{"formula": "rhombohedral TiSrO3", "sg": "R3m, rhombohedral", "xc": "GW (G0W0@PBE)", "theoretical energy band gap [eV]": 3.37, "measured": "TiSrO3 (Pm-3m): band gap 3.2 eV (bulk)"}